Formula; Case; Theory; Result
second intermediate in Si–O bond cleavage of Si(OSiH3)2F-OSiH3 (SiO2 cluster model) by H2SO4 in water; "3 further explicit waters, etchant at 1 mol/L, its parts already together, associative path; at this point: adduct"; ωB97M-V/SMD//B3LYP-D4; Si(central)–O(leaving) Wiberg index 0.42
INT1 for NH3-aided hydrolysis of the Si–O bond in Si(OSiH3)3–OH (SiO2 cluster model) in water; "3 further explicit waters, etchant at 1 mol/L, associative path; at this point: adduct"; ωB97M-V/SMD//B3LYP-D4; "Si(central)–O(leaving) Wiberg index 0.68; charge of the central Si in Knizia's intrinsic atomic orbital scheme 1.86 e; IAO charge on the leaving O -0.87 e"
TS2 (aqueous Si–O cleavage by OH⁻, Si(OH)F2-OSiH3 cluster model of SiO2); "6 further explicit waters, etchant at 1 mol/L, associative path; at this point: 3 H transfers"; ωB97M-V/SMD//B3LYP-D4; "Si(central)–O(leaving) Wiberg index 0.68; charge of the central Si in Knizia's intrinsic atomic orbital scheme 1.96 e; IAO charge on the leaving O -1.03 e"
third transition state in the aqueous cleavage of the Si-O bond of Si(OSiH3)2(CH3)-OSiH3 (a cluster model of a low-k organosilicate) by water (helped by F⁻); "3 further explicit waters, etchant at 1 mol/L, associative path; at this point: Si-O breaks and H transfer"; ωB97M-V/SMD//B3LYP-D4; "Si(central)–O(leaving) Wiberg index 0.31; charge of the central Si in Knizia's intrinsic atomic orbital scheme 1.76 e; IAO charge on the leaving O -0.92 e"
the second transition state in the aqueous cleavage of the Si-O bond of Si(OH)3-OC2H5 (a cluster model of deposited SiO2) by OH⁻; "3 further explicit waters, etchant at 1 mol/L, associative path; at this point: Si-O breaks"; ωB97M-V/SMD//B3LYP-D4; "Si(central)–O(leaving) Wiberg index 0.19; charge of the central Si in Knizia's intrinsic atomic orbital scheme 1.90 e; IAO charge on the leaving O -0.73 e"
first intermediate of Si–O bond scission in Si(OSiH3)(OH)2-OH (SiO2 cluster model) by aqueous H2F3⁻; "3 further explicit waters, etchant at 1 mol/L, associative path; at this point: adduct"; ωB97M-V/SMD//B3LYP-D4; "Si(central)–O(leaving) Wiberg index 0.76; charge of the central Si in Knizia's intrinsic atomic orbital scheme 1.92 e; IAO charge on the leaving O -0.93 e; Si-F WBO (newly formed bond) 0.50"
first transition state in the aqueous acid hydrolysis of the Si-O bond of Si(OH)F2-OSiH3 (a cluster model of SiO2) with H3O⁺; "6 further explicit waters, etchant at 1 mol/L, associative path; at this point: Si-O forms"; ωB97M-V/SMD//B3LYP-D4; "Si(central)–O(leaving) Wiberg index 0.73; charge of the central Si in Knizia's intrinsic atomic orbital scheme 2.01 e; IAO charge on the leaving O -1.01 e; Wiberg index of the developing Si···O bond 0.21"
the first transition state in the aqueous cleavage of the Si-O bond of Si(OH)3-OSO2OH (a cluster model of SiO2 in sulfuric acid) by H2PO4⁻; "3 further explicit waters, etchant at 1 mol/L, associative path; at this point: Si-O forms"; ωB97M-V/SMD//B3LYP-D4; "Si(central)–O(leaving) Wiberg index 0.62; charge of the central Si in Knizia's intrinsic atomic orbital scheme 1.91 e; IAO charge on the leaving O -0.96 e; Wiberg index of the developing Si···O bond 0.16"
intermediate in the aqueous cleavage of the Si-O bond of Si(CH=CH2)(CH3)2-OSiH3 (a cluster model of a silylated oxide or low-k film) by OH⁻; "3 further explicit waters, etchant at 1 mol/L, associative path; at this point: adduct"; ωB97M-V/SMD//B3LYP-D4; "Si(central)–O(leaving) Wiberg index 0.38; charge of the central Si in Knizia's intrinsic atomic orbital scheme 1.50 e; IAO charge on the leaving O -1.02 e"
intermediate minimum on the reaction profile for Si–O scission by the F⁻ anion in the water-solvated SiO2 model cluster Si(OSiH3)2F-OSiH3; "3 further explicit waters, etchant at 1 mol/L, associative path; at this point: adduct"; ωB97M-V/SMD//B3LYP-D4; "Si(central)–O(leaving) Wiberg index 0.66; charge of the central Si in Knizia's intrinsic atomic orbital scheme 1.93 e; IAO charge on the leaving O -1.00 e"
TS2 of Si-O bond cleavage in the SiO2 model cluster Si(OH)3-OSi(OH)3 under aqueous acid hydrolysis with H3O⁺; "6 further explicit waters, etchant at 1 mol/L, associative path; at this point: Si-O breaks and 2 H transfers"; ωB97M-V/SMD//B3LYP-D4; "Si(central)–O(leaving) Wiberg index 0.34; charge of the central Si in Knizia's intrinsic atomic orbital scheme 1.89 e; IAO charge on the leaving O -0.87 e"
first transition state in the aqueous cleavage of the Si-O bond of Si(OSiH3)2(CH3)-OSiH3 (a cluster model of a low-k organosilicate) by HF with H3O⁺; "3 further explicit waters, etchant at 1 mol/L, its parts already together, associative path; at this point: Si-F forms and 2 H transfers"; ωB97M-V/SMD//B3LYP-D4; "Si(central)–O(leaving) Wiberg index 0.54; charge of the central Si in Knizia's intrinsic atomic orbital scheme 1.78 e; IAO charge on the leaving O -0.98 e; Wiberg index of the developing Si···F bond 0.26"